Calculations on In5As2P2Sb [P1] with r2SCAN yield an average distance d_avg from P to the 4 nearest atoms of 2.574 Å. Calculations on AgGe2P3 [Cc] with r2SCAN yield an average distance d_avg from P to the 4 nearest atoms of 2.386 Å. Calculations on Ga3Al2N2SbP2 [Cm] with r2SCAN yield an average distance d_avg from P to the 4 nearest atoms of 2.350 Å and an average distance d_avg from Sb to the 4 nearest atoms of 2.608 Å. With r2SCAN, we obtain for CdAl4As2P2S [Pm] an average distance d_avg from P to the 4 nearest atoms of 2.398 Å and an average distance d_avg from As to the 4 nearest atoms of 2.454 Å.